| formula | space group | case | functional | lattice thermal conductivity within one 100 nm grain (a) [W/(m K)] | lattice thermal conductivity within one 100 nm grain (b) [W/(m K)] | lattice thermal conductivity within one 100 nm grain (c) [W/(m K)] |
|---|---|---|---|---|---|---|
| triclinic Ca<sub>2</sub>CrN<sub>3</sub> (calcium chromium nitride) | P-1 | 300 K | r²SCAN | 3.1 | 4.5 | 4.9 |
| beta-PtO2 | Pnnm | at 300 K | r²SCAN | 36 | 32 | 71 |